CaAuBi (P63mc) | r2SCAN+rVV10 | elastic constant C11: 108 GPa | elastic constant C12: 68.6 GPa | elastic constant C13: 32.6 GPa | elastic constant C33: 79.2 GPa | elastic constant C44: 34.0 GPa
Sr2MnSnSe5 (Cmc21) | r2SCAN+rVV10 | largest local spin moment inside an integration sphere: 4.15 μ_B | energy by which the best altermagnetic configuration is favored over the best non-altermagnetic one: -37 meV per magnetic atom